First-principles data

compound, symmetry, functional, remark, highest Γ-point phonon frequency [1/cm]
tetragonal BaCaMnZn2As2O2, #107, SevenNet-0 (machine-learned potential), without LO-TO splitting, 430